First-principles data

Formula  Space group  Case  Functional  Remark  Result
(10$\bar{1}$0)-oriented Cu$_2$Al surface  P$\bar{3}$m1, No. 164  3.6 Å thick layer  HSE06  -  work function 3.8 eV
(0001)-oriented Fe$_7$Co$_2$ surface  P$\bar{3}$m1, No. 164  7.3 Å thick layer  PBEsol  -  work function 4.0 eV
In$_3$Al$_3$P$_4$As$_2$  P3m1, No. 156  neutral point defect V$_{\mathrm{In}}$ (site 1 of 3), periodic cell with 36 atoms  r²SCAN+D3(BJ)  doubtful  net spin moment of the cell 0.389 μB; largest spin moment on one atom 0.117 μB
TiNi$_2$Si$_2$  I4/mmm, No. 139  neutral point defect V$_{\mathrm{Ni}}$, 25-atom supercell, elemental reference states  BEEF-vdW  doubtful: it includes the strain energy of another functional's geometry  defect formation energy 1.1 eV